Calculated properties

Formula, Space group, Case, Method, Remark, Computed energy band gap [eV], observed
AlY₂Sc₂N₅, "R3m, No. 160", -, DFT-PBEsol, doubtful: the gap is so narrow that the bands may be crossed or inverted, 0.06, -
MnSe₂, "Pa-3, No. 205", -, DFT-r2SCAN, -, 0.00, -
RuTiS4, Cmmm, at 2.5 GPa, DFT-r2SCAN, -, 0.00, -
VTaO₅, "Cm, No. 8", -, PBEsol0, -, 3.79, -
Ga₃As₂Sb, "Cm, No. 8", keeping the In₃As₂Sb lattice, DFT-HSE06, -, 0.00, -
vacancy-ordered double perovskite SnK₂Cl₆, "Fm-3m, No. 225", -, HSE06@PBE, -, 3.78, -
Th2Au, I4/mcm, -, DFT-r2SCAN, -, 0.00, "band gap 0 eV (a metal, no gap)"
ordered WS₁.₅Se₀.₅, -, two-dimensional structure, HSE06@PBE, -, 2.23, -
Ga₃TiO₆, "R3, No. 146", -, PW91, -, 0.00, -
AlGa₂InP₄, "Pm, No. 6", keeping the InGa₂AlAs₄ lattice, PBE+D3, -, 0.45, -
BaPSe₃, "P2₁/c, No. 14", -0.8% uniaxial strain parallel to [001], HSE06@PBE, -, 3.05, -
B₆N₅Sb, "Amm2, No. 38", -, PBE+D3, -, 0.00, -
BiNbLi₂O₆, "R3, No. 146", +1% uniaxial strain parallel to [0001], HSE06@PBE, -, 3.02, -
PbSnBa₂O₆, "P4/mmm, No. 123", under biaxial strain of -1% in the (100) plane, LAK, -, 0.24, -
GaAs, -, -, GW (G0W0@LDA), -, 0.98, band gap 1.43 eV (bulk)
Al₂GaSb₃, "I-4m2, No. 119", -, PBE0, -, 2.05, -